Simulation summary

near-interface V_O–S defect in the m-HfO2(001)/a-SiO2 stack, 0.7 Å into the monoclinic HfO2 from interface 1 by hybrid DFT (HSE06) (remark: one site in one model; the passivant doesn't stay bonded at the defect; this method missed its lab check) => isotropic part of the 33S hyperfine tensor at the atom with the largest spin, charge state +5 38.0 MHz
Mo vacancy near the amorphous HfO2/monolayer MoS2 interface, 3.1 Å into the monolayer MoS2 from interface 2, at a site bonded to 6 S by HSE06+D3(BJ) (remark: one site in one model; a broken-symmetry spin state; this method missed its lab check) => isotropic part of the 33S hyperfine tensor at the atom with the largest spin, charge state +3 18.6 MHz